r2SCAN with HSE06 band edges gives CoLu/amorphous Al2O3 (remark: a learned potential made the glass; doubtful) a Schottky barrier to the valence band of 5.02 eV.

r2SCAN+rVV10 with HSE06 band edges predicts that a Cs(110)/Bi2O2Te(103) stack (remark: this method failed a lab check: a barrier's change between two metals on one substrate) has a Schottky barrier to the valence band of 0.903 eV.